Computed values

According to HSE06, YNi2GeP (I4mm) has a mean density of states in a window of roughly ±0.2 eV centred on EF of 0.315 states/eV per atom.

According to WC, Sr2PdPtSn6 (Amm2) has a mean density of states in a window of roughly ±0.2 eV centred on EF of 0.374 states/eV per atom.

At the PBEsol level, rock-salt LaSe (Fm-3m) shows a mean density of states in a window of roughly ±0.2 eV centred on EF of 0.596 states/eV per atom, a ⟨vF⟩ of 6.860 10⁵ m/s, a shear modulus (VRH average) of 34.65 GPa, an E_Hill of 90.55 GPa, a C11 of 195.8 GPa and a C12 of 19.18 GPa.

At the rSCAN level, IrPd (R-3m) shows a mean density of states in a window of roughly ±0.2 eV centred on EF of 1.256 states/eV per atom, a ⟨vF⟩ of 4.669 10⁵ m/s, a direction-averaged Drude plasma frequency of 7.956 eV, an in-plane Drude plasma frequency of 7.901 eV, an ωp ∥ c of 8.065 eV and a ρ × λ (directional average) of 4.693 10⁻¹⁶ Ω m².

At the optB88-vdW level, Y3LuCo4 (Cm) (at 5 GPa) shows a mean density of states in a window of roughly ±0.2 eV centred on EF of 0.916 states/eV per atom.

At the HSE06 level, Mg3Ga (Pm-3m) shows a mean density of states in a window of roughly ±0.2 eV centred on EF of 0.351 states/eV per atom and a ⟨vF⟩ of 10.61 10⁵ m/s.

At the r2SCAN+SOC level, Sc2Cu3Zn (P-3m1) shows a mean density of states in a window of roughly ±0.2 eV centred on EF of 0.575 states/eV per atom.

At the vdW-DF3-opt2 level, SrZn2In (F-43m) (on the lattice of SrMg2In) shows a mean density of states in a window of roughly ±0.2 eV centred on EF of 0.547 states/eV per atom.